{"formula": "magnesium hydride (MgH2)", "sg": "Pa-3", "case": "temperature: 300, carriers: holes, doping: 19", "xc": "strained cells' stresses (r2SCAN+rVV10)", "input longitudinal modulus for the AMSET calculation [GPa]": 117}
{"formula": "gallia (Ga2O3)", "sg": "P2_1", "xc": "r2SCAN, of the electrons alone, at long wavelengths", "index of refraction (n)": 1.970, "linear birefringence": 0.029, "lab value": "Ga2O3 (β, C2/m): refractive index = 1.9 (approximate, near infrared)"}
{"formula": "Ca2B2O5", "sg": "P21/c", "xc": "DD-r2SCANH", "smallest vertical gap relative to the band gap Eg, both from DD-r2SCANH [eV]": 0.00}
{"formula": "sodium bismuth sulfide (NaBiS2)", "sg": "C2/c", "xc": "r2SCAN, of the electrons alone, at long wavelengths", "index of refraction (n)": 3.065, "linear birefringence": 0.633}
{"formula": "BaO8Tl2W2", "sg": "R-3m", "xc": "HSE06 hybrid DFT", "calculated minimum direct energy gap [eV]": 5.24}
{"formula": "La2MgO4", "sg": "Cmce", "xc": "r2SCAN+rVV10", "E_form [eV/atom]": -3.51}
{"formula": "B2BaP4", "sg": "C2", "xc": "r2SCAN+rVV10", "lowest optical phonon frequency ω_opt(Γ) [1/cm]": 91, "highest zone-centre phonon wavenumber with the longitudinal-optical (LO) correction [1/cm]": 694}
{"formula": "HgIK", "sg": "P4/nmm", "xc": "HSE06 hybrid DFT", "calculated VBM–CBM gap [eV]": 4.22}
{"formula": "Rb3TlF4", "sg": "Pm-3m", "xc": "r2SCAN meta-GGA", "clamped-ion permittivity ε∞ computed with the r2SCAN functional": 2.48}
{"formula": "CaGe2Pd2", "sg": "I4/mmm", "xc": "r2SCAN meta-GGA", "−Re(ε)/Im(ε) at a wavelength of 633 nm": 0.53, "R at 633 nm [%]": 57, "visible light transmission (VLT) at 10 nm film thickness [%]": 47, "difference in %R between polarizations (λ = 633 nm) [points]": 25, "ratio of the second-largest to the largest principal plasma energy": 0.91, "imaginary part of the interband dielectric function averaged over 800–2500 nm": 24.2}
{"formula": "AsSr2", "sg": "R-3m", "xc": "r2SCAN meta-GGA", "volumetric mass density [g/cm³]": 3.07, "energy relative to competing phases [meV/atom]": 74, "total DOS at the Fermi energy [per eV per atom]": 0.50}
{"formula": "NaAlP2S6", "sg": "P-31c", "xc": "HSE06 hybrid DFT", "calculated VBM–CBM gap [eV]": 3.56}
{"formula": "CaHgMg4", "sg": "Cmcm", "xc": "r2SCAN meta-GGA", "E_form [eV/atom]": -0.18}
{"formula": "Bi2RuTi6", "sg": "P-62m", "xc": "r2SCAN meta-GGA", "total magnetic moment per atom [Bohr magnetons per atom]": 0.00}
{"formula": "CsBr2Cl", "sg": "R3m", "xc": "r2SCAN+rVV10 with independent particles and HSE06's gap, where absorption reaches 1 per μm", "remark": "by direct transitions alone, 0.27 eV above the indirect gap", "E(α = 1 μm⁻¹) [eV]": 3.56}
{"formula": "GaBF4", "sg": "I-42m", "xc": "HSE06 hybrid DFT", "calculated VBM–CBM gap [eV]": 5.94}
{"formula": "KBaGe3Te", "sg": "Cmcm", "xc": "r2SCAN+rVV10", "total magnetic moment per atom [Bohr magnetons per atom]": 0.00}
{"formula": "BaCs3SbTe", "sg": "P-6m2", "xc": "r2SCAN+rVV10", "mean atomic volume [Å³ per atom]": 44.0}
{"formula": "B2GdRh3", "sg": "P6/mmm", "xc": "GGA-PBEsol", "mean linear thermal expansion coefficient at room temperature (full QHA, PBEsol) [ppm/°C]": 10.2, "fraction of the positive thermal expansion canceled by negative-Grüneisen modes at room temperature (PBEsol) [%]": 0.0}
{"formula": "KPtSi", "sg": "Pnma", "xc": "r2SCAN+rVV10, for the best-conducting or the mean polarisation", "lowest plasmon resonance energy (max-conductivity or avg. polarization) [eV]": 2.50}
{"formula": "Cs2RbAlAs2", "sg": "Ibam", "xc": "r2SCAN+rVV10", "volumetric mass density [g/cm³]": 4.15, "energy relative to competing phases [meV/atom]": 1, "E_coh per atom [eV/atom]": 2.72}
{"formula": "Bi7Na8PdSb2", "sg": "P4/mmm", "xc": "r2SCAN+rVV10", "energy relative to competing phases [meV/atom]": 40, "total DOS at the Fermi energy [per eV per atom]": 0.35}
{"formula": "BBrH4Li2", "sg": "Pna2_1", "xc": "r2SCAN meta-GGA", "remark": "without LO-TO splitting", "highest-frequency Γ mode without LO–TO splitting [1/cm]": 2475}
{"formula": "CuLi5N2", "sg": "P6/mmm", "xc": "r2SCAN meta-GGA", "volumetric mass density [g/cm³]": 2.43, "energy relative to competing phases [meV/atom]": 7, "E_coh per atom [eV/atom]": 3.09}
{"formula": "YSb7", "sg": "Pm-3m", "xc": "GGA-PBE", "mean atomic volume [Å³ per atom]": 30.7}
{"formula": "BaF6Mg2", "sg": "P4/mmm", "xc": "r2SCAN+rVV10", "calculated VBM–CBM gap [eV]": 7.97}
{"formula": "beta1-AlCu3", "xc": "r2SCAN+rVV10", "mean atomic volume [Å³ per atom]": 12.0}
{"formula": "Ga3Ge3Re2", "sg": "Cmmm", "xc": "r2SCAN meta-GGA", "mean atomic volume [Å³ per atom]": 18.3}
{"formula": "NaO8S2Sc", "sg": "R3", "xc": "r2SCAN, of the electrons alone, at long wavelengths", "linear birefringence": 0.062, "index of refraction (n)": 1.530, "lab value": "NaO8S2Sc (β): refractive index = 1.569 (single crystal, at 589 nm, greatest principal value)"}
{"formula": "vanadyl hydroxide (VO(OH)2)", "sg": "Amm2", "xc": "r2SCAN+rVV10", "calculated VBM–CBM gap [eV]": 1.41}
{"formula": "manganese trichloride (MnCl3)", "sg": "R-3c", "xc": "r2SCAN+rVV10", "mean atomic volume [Å³ per atom]": 21.1}
{"formula": "sodium thioarsenate (Na3AsS4)", "sg": "Pmn2_1", "xc": "r2SCAN meta-GGA", "E_form [eV/atom]": -0.87}